DFT-r2SCAN gives ordered Zn0.5Hg0.5Se0.5Te0.5 (P3m1) an energy of formation of -0.42 eV per atom.